DFT results

DD-RSH-CAM with spin-orbit coupling run on Cu3PSe2S2 (space group C2) finished: calculated lowest direct band-to-band transition energy minus band gap in DD-RSH-CAM = 0.15 eV
DD-RSH-CAM with spin-orbit coupling run on tetragonal ordered Hg0.75Zn0.25S (space group I-42m) finished: calculated lowest direct band-to-band transition energy minus band gap in DD-RSH-CAM = 0.00 eV
DD-RSH-CAM with spin-orbit coupling run on MgAlSbTe (space group P3m1) finished: calculated lowest direct band-to-band transition energy minus band gap in DD-RSH-CAM = 0.00 eV
DD-RSH-CAM run on MgS2O7 (space group P-1) finished: calculated lowest direct band-to-band transition energy minus band gap in DD-RSH-CAM = 0.00 eV
DD-RSH-CAM with spin-orbit coupling run on monoclinic K3NbTeS3 (space group Pm) finished: calculated lowest direct band-to-band transition energy minus band gap in DD-RSH-CAM = 0.00 eV
DD-RSH-CAM with spin-orbit coupling run on reidite (ZrSiO4) finished: calculated lowest direct band-to-band transition energy minus band gap in DD-RSH-CAM = 0.11 eV
DD-RSH-CAM run on hexagonal B6O3N4 (space group P-62m) finished: calculated lowest direct band-to-band transition energy minus band gap in DD-RSH-CAM = 0.03 eV
DD-RSH-CAM with spin-orbit coupling run on Sr3Cd2As2Se2 (space group R-3m) finished: calculated lowest direct band-to-band transition energy minus band gap in DD-RSH-CAM = 0.03 eV